## ordered Zn$_{0.5}$Hg$_{0.5}$Se$_{0.25}$Te$_{0.75}$ (P3m1), -1.6% biaxial strain in the (10-10) plane
Stillinger-Weber (force field) results
lowest optical-branch frequency at the BZ center (negative for an imaginary mode): 31.41 cm⁻¹

## ordered Al$_{0.25}$In$_{0.75}$Te (Pm$\bar{3}$m)
HSE06 results
lowest optical-branch frequency at the BZ center (negative for an imaginary mode): 24.10 cm⁻¹